We ran r²SCAN on Ca3Cu2Ga4 (C2/m) and found that its permittivity at 633 nm (ε1) is -5.8 and its permittivity at 633 nm (ε2) is 17. We ran r²SCAN on In2Ga9Al (P4/mmm) and found that its permittivity at 633 nm (ε1) is -51 and its permittivity at 633 nm (ε2) is 26.